At the PET-OMat-S (machine-learned potential) level, Zr-site Nb (Nb_Zr) in rock-salt ZrC (space group Fm-3m, cubic) (1/16 substitution) shows an energy of substitution of 0.54 eV.
At the r²SCAN+rVV10 level, Au substituting for Ni in Ba6NiCu (space group P-31c) (1 in 4) shows an energy of substitution of -1.83 eV.
At the DFT-LDA level, Te-site Sb (Sb_Te) (next to 1 Be) in BeCd4Te5 (space group Cm, monoclinic) (1/15 substitution) (remark: doubtful: it includes the strain energy of another functional's geometry) shows an energy of substitution of 1.45 eV.
At the r²SCAN+SOC level, Sc-site Hf (Hf_Sc) (next to 10 Cu and 8 Ni) in Sc2Ni5Cu5 (space group Pmmm, orthorhombic) (1/4 substitution) shows an energy of substitution of 0.39 eV.
At the GGA-PBEsol level, Zn-site Mg (Mg_Zn) in LaZnNiGe2 (space group I-4m2, tetragonal) (1/5 substitution) shows an energy of substitution of 0.17 eV.
At the GGA-PBEsol level, vanadium-site La (La_V) in paramontroseite VO2 (space group Pnma, orthorhombic) (1/8 substitution) shows an energy of substitution of -2.12 eV.
According to r²SCAN+rVV10, Sn-site In (In_Sn) in SnSb4Se7 (space group P2_1/m, monoclinic) (1/4 substitution) has an energy of substitution of 0.30 eV.
At the GGA-PBEsol level, Ga-site Ir (Ir_Ga) in zinc-blende GaAs (space group F-43m, cubic) (1/16 substitution) (remark: doubtful) shows an energy of substitution of 2.18 eV.
According to MACE-MPA-0 (machine-learned potential), vanadium-site W (W_V) in VSe (space group Cmcm, orthorhombic) (1/16 substitution) (remark: doubtful) has an energy of substitution of 0.94 eV.
According to GGA-PBEsol, Ga-site In (In_Ga) (site 2 of 2) in Ga3AlP4 (space group I-42m, tetragonal) (1/15 substitution) has an energy of substitution of 0.51 eV.
According to r²SCAN+SOC, Al-site Zn (Zn_Al) (10-fold site) in ScV4Al8 (space group I4/mmm, tetragonal) (1/16 substitution) has an energy of substitution of 0.67 eV.
At the GGA-PBEsol level, O substituting for Cl (4-fold site) in KCdCl3 (space group Imma) (1 in 18) shows an energy of substitution of 2.22 eV.
According to r²SCAN, In-site Zn (Zn_In) (site 2 of 4) in InGaN2 (space group Cm, monoclinic) (1/8 substitution) has an energy of substitution of 1.29 eV.
According to HSE, Sb substituting for Te (7-fold site) in KNaPtTe2 (space group Cmc21) (1 in 12) (remark: doubtful: it includes the strain energy of another functional's geometry) has an energy of substitution of 1.38 eV.
At the r²SCAN+SOC level, W-site Ge (Ge_W) in W2B (space group I4/mcm, tetragonal) (1/16 substitution) shows an energy of substitution of 2.30 eV.
At the DFT-LDA level, Se-site As (As_Se) (site 1 of 4) in Ti2Sn3S6Se4 (space group P3m1, trigonal) (1/12 substitution) (remark: doubtful: it includes the strain energy of another functional's geometry) shows an energy of substitution of 1.43 eV.
According to rVV10, I substituting for Te (site 1 of 5) in Hf3ZrSe3Te5 (space group P3m1) (1 in 20) has an energy of substitution of -0.59 eV.
At the r²SCAN+SOC level, Sn-site Sb (Sb_Sn) (7-fold site) in Co3Sn7 (space group Im-3m, cubic) (1/28 substitution) (remark: doubtful: it includes the strain energy of another functional's geometry) shows an energy of substitution of 0.24 eV.
At the r²SCAN level, Bi substituting for Sb in La2AsSb (space group R-3m) (1 in 7) shows an energy of substitution of 0.47 eV.
At the GGA-PBEsol level, In-site Au (Au_In) (site 1 of 2) in monoclinic InVO4 (space group C2/m, monoclinic) (1/4 substitution) shows an energy of substitution of 5.50 eV.
At the HSE level, S-site Bi (Bi_S) (next to 1 Co and 3 Ni) in FeCoNi4S8 (space group I-4m2, tetragonal) (1/16 substitution) shows an energy of substitution of 0.97 eV.
At the r²SCAN level, Al-site Mo (Mo_Al) in γ-TiAl (space group P4/mmm, tetragonal) (1/16 substitution) shows an energy of substitution of 0.80 eV.
According to r²SCAN, Sn-site In (In_Sn) in Na2SnBr4 (space group Cmmm, orthorhombic) (1/4 substitution) has an energy of substitution of 0.16 eV.
According to SCAN+rVV10, Si-site Al (Al_Si) (next to 1 Ir, 7 Nb and 1 Si) in Nb2IrSi2 (space group C2/m, monoclinic) (1/12 substitution) (remark: doubtful: it includes the strain energy of another functional's geometry) has an energy of substitution of 0.58 eV.